First-principles data

When MnAl6Si2 (P-62m) is calculated with r2SCAN meta-GGA (remark: With all its spins parallel, the crystal lies 14 meV per spin above this order in r2SCAN, which is far more than in the model. So its spins don't follow the model, and none of these values can be relied on), the Curie Weiss temperature is 450 K.
When CuFe3(PO4)4 (Pm) is calculated with r2SCAN+U, the magnetisation is 0.13 T.
We ran r2SCAN meta-GGA on Ba2Pd4CuSb3 (P-4m2) and found that its wavelength (dip in reflectance) is 450 nm and its reflectance (dip in reflectance) is 32 %.
When CaCoAgGe (P4/nmm) is calculated with r2SCAN meta-GGA, the electrons per atom (filled shells, Ge 4p) is 3.4 and the band centre from the Fermi level (filled shells, Ge 4p) is -3.15 eV.
When Fe3Ti(PO4)6 (R3) is calculated with HSE06 hybrid DFT, the computed band gap is 0.59 eV.
We ran r2SCAN meta-GGA on YCo (Pm-3m) and found that its largest spin moment within a sphere is 1.44 μB.
When Na2CrVN4 (I-4) is calculated with r2SCAN meta-GGA, the site moments (Cr) is 0.75 μB, the site moments (V) is 0.28 μB and the site moments (N) is -0.07 μB.
We ran r2SCAN meta-GGA on TlIBr (I4/mmm) and found that its r2SCAN gap without the coupling is 1.84 eV.